Simulation summary

Within DFT-r2SCAN, slip by 1/6[11-2] on (111) in AlSb (F-43m) (in the glide set, under 2% tensile biaxial strain in the plane) is found to have a length of the slip vector, b of 2.573 Å. Within DFT-r2SCAN, shear displacement of 1/2[110] across the (001) slip plane in NiSi2 (nickel disilicide) (#225) (slip between atomic layers separated by 1.35 Å) is found to have a length of the slip vector, b of 3.809 Å.